DFT results

Crystal  Space group  System  Theory  Remark  First-peak true stress of the perfect crystal under hydrostatic tensile loading [GPa]  Mean linear strain ε_eng at σ_peak [%]  Ideal strength normalized by the triaxial modulus 3B
tantalum trialuminide  No. 139  D0₂₂, equal triaxial tensile loading  r²SCAN  not checked against measurements  24.6  16  0.057